Computed values

wurtzite aluminum nitride, -0.5% uniaxial strain along [1-100] | DFT-PBEsol | lowest optical-branch frequency at the BZ center (negative for an imaginary mode) 233.9 cm^-1 | orientationally averaged electronic relative permittivity εr,∞ 4.560; vs measured: unstrained AlN (P63mc): electronic permittivity = 4.6
Ge3SiO8 in R-3, -2.4% biaxial strain in the (0001) plane | DFT-PBEsol | lowest optical-branch frequency at the BZ center (negative for an imaginary mode) 171.4 cm^-1 | orientationally averaged electronic relative permittivity εr,∞ 4.906 | directionally averaged long-wavelength refractive index 2.215 | double refraction (ne − no) 0.077
alpha-quartz SiO2 in P3221, -1% biaxial strain in the (0001) plane | non-SCC DFTB (tight binding) | lowest optical-branch frequency at the BZ center (negative for an imaginary mode) 115.6 cm^-1
ZnAl4 in Ccce | PET-OMAD-S (machine-learned potential) | lowest optical-branch frequency at the BZ center (negative for an imaginary mode) 32.27 cm^-1
LaH2F in P6/mmm | PW91 | lowest optical-branch frequency at the BZ center (negative for an imaginary mode) 74.67 cm^-1
hexagonal sodium antimonide, -1.5% biaxial strain in the (0001) plane | WC | lowest optical-branch frequency at the BZ center (negative for an imaginary mode) 49.88 cm^-1
rhombohedral graphite (carbon) in R-3m, +1% biaxial strain in the (0001) plane | rev-vdW-DF2 | lowest optical-branch frequency at the BZ center (negative for an imaginary mode) 852.8 cm^-1
ThSb2 (thorium diantimonide) in P4/nmm, +0.75% biaxial strain in the (110) plane | DFT-PBEsol | lowest optical-branch frequency at the BZ center (negative for an imaginary mode) 47.40 cm^-1
hexagonal-diamond germanium, at 3 GPa | DFT-r2SCAN | lowest optical-branch frequency at the BZ center (negative for an imaginary mode) 52.70 cm^-1
hcp ruthenium metal, -1.2% biaxial strain in the (11-20) plane | DFT-PBEsol | lowest optical-branch frequency at the BZ center (negative for an imaginary mode) 212.0 cm^-1
MgSnN2 (magnesium tin nitride) in P3m1 | DFT (LDA) (remark: doubtful) | lowest optical-branch frequency at the BZ center (negative for an imaginary mode) 134.2 cm^-1
Mg2PI in R3m | PBE+D3 | lowest optical-branch frequency at the BZ center (negative for an imaginary mode) 52.25 cm^-1
HfSSe in P3m1 | rev-vdW-DF2 | lowest optical-branch frequency at the BZ center (negative for an imaginary mode) 107.5 cm^-1
gamma-titanium aluminide, +2% uniaxial strain along [100], other dimensions held | DFT-PBEsol | lowest optical-branch frequency at the BZ center (negative for an imaginary mode) 264.9 cm^-1
rutile SnO2 in P42/mnm | DFT (LDA) | lowest optical-branch frequency at the BZ center (negative for an imaginary mode) 95.06 cm^-1
rock-salt lanthanum phosphide, +3% biaxial strain in the (001) plane | PET-OMAD-S (machine-learned potential) | lowest optical-branch frequency at the BZ center (negative for an imaginary mode) 98.31 cm^-1
B1 indium(III) nitride, +2.4% biaxial strain in the (001) plane, other dimensions held | RPBE | lowest optical-branch frequency at the BZ center (negative for an imaginary mode) 157.4 cm^-1
Rb2O6BrCl in Cm | SevenNet-l3i5 (machine-learned potential) | lowest optical-branch frequency at the BZ center (negative for an imaginary mode) 45.17 cm^-1
ScAlO3 (scandium aluminate) in R3c | SevenNet-0+D3(BJ) (machine-learned potential) | lowest optical-branch frequency at the BZ center (negative for an imaginary mode) 233.8 cm^-1
Au3Sb4Sn2 in P-3m1 | PET-OMat-S (machine-learned potential) | lowest optical-branch frequency at the BZ center (negative for an imaginary mode) 27.13 cm^-1
MnP-type nickel monosilicide | PET-OMAD-S (machine-learned potential) | lowest optical-branch frequency at the BZ center (negative for an imaginary mode) 154.3 cm^-1
GaB3N2As2 in P3m1 | GFN1-xTB (tight binding) | lowest optical-branch frequency at the BZ center (negative for an imaginary mode) -99.60 cm^-1
MnRu3 in Pmmm | MACE-MPA-0 (machine-learned potential) | lowest optical-branch frequency at the BZ center (negative for an imaginary mode) 104.8 cm^-1
SiBr3 (hexabromodisilane) in C2/m | r2SCAN+D3(BJ) | lowest optical-branch frequency at the BZ center (negative for an imaginary mode) 21.42 cm^-1